Simulation summary

- TiSi₂O₆ (amorphous), one CH4 molecule, at one cell's bottleneck, in a ring of 3 Ti, 4 Si and 7 O atoms, centred 2.17 Å from the nearest atom of the undisturbed glass, closest contact H to O 2.09 Å: r2SCAN on r2SCAN+rVV10 geometries (remark: not checked against measurements; a learned potential made the glass) bottleneck energy of the easiest permeation path through the glass, relative to the permeant in vacuum 2.18 eV